[optB86b-vdW] a bilayer of WSSe (S-W-Se from the bottom) on WSSe (Se-W-S from the bottom) midway between AbA BcB and AbA CaC stacking, under a vertical pressure of 4 GPa, sites lettered from the bottom, anions in capitals (remark: not checked against measurements; sensitive to the choice of valence shells): GSFE (enthalpy) w.r.t. AbA BcB stacking = 39.32 meV per unit cell, interlayer separation measured between the facing planes of atoms = 2.798 Å